First-principles data

According to WC, orthorhombic Sn2Cu3Ag3 [Pmmm, orthorhombic] has an electronic DOS in a window of about ±0.2 eV centered on the Fermi energy of 0.276 states/eV per atom. At the WC level, sederholmite (NiSe) shows an electronic DOS in a window of about ±0.2 eV centered on the Fermi energy of 0.595 states/eV per atom and an avg. Fermi velocity v_F of 4.291 10⁵ m/s. According to TM, tetragonal CoLaSi [P4/nmm, tetragonal] has an electronic DOS in a window of about ±0.2 eV centered on the Fermi energy of 0.476 states/eV per atom, a spin polarization near E_F of 36.84 % and a largest on-site spin moment of 0.441 μ_B. At the PBEsol level, rhombohedral Al4InN2As3 [R3m, rhombohedral] shows an electronic DOS in a window of about ±0.2 eV centered on the Fermi energy of 0.097 states/eV per atom. According to LDA, orthorhombic NiIrSr [Imma, orthorhombic] (uniaxial strain ε = +0.8% along [100]) has an electronic DOS in a window of about ±0.2 eV centered on the Fermi energy of 0.766 states/eV per atom. According to LDA, trigonal PdCo2Fe [P3m1, trigonal] has an electronic DOS in a window of about ±0.2 eV centered on the Fermi energy of 1.042 states/eV per atom, an avg. Fermi velocity v_F of 2.788 10⁵ m/s, a spin polarization near E_F of -56.11 %, a largest on-site spin moment of 2.514 μ_B, a MAE (positive for easy axis) of 0.032 meV atom⁻¹ and a volumetric magnetocrystalline anisotropy K_mc (positive for easy axis, negative for easy plane) of 0.440 MJ/m³. At the r²SCAN+D3(BJ) level, trigonal Ti2TaS2Se4 [P3m1, trigonal] shows an electronic DOS in a window of about ±0.2 eV centered on the Fermi energy of 0.328 states/eV per atom. At the PBEsol level, tetragonal CoRuSc4 [P4/mmm, tetragonal] (+1.5% biaxial strain parallel to (001)) shows an electronic DOS in a window of about ±0.2 eV centered on the Fermi energy of 0.749 states/eV per atom, a spin polarization near E_F of -1.79 %, a largest on-site spin moment of 0.705 μ_B, an E_strain of 4.532 meV atom⁻¹ and an average in-plane stress (σ_xx + σ_yy)/2 (tensile > 0) of 2.408 GPa.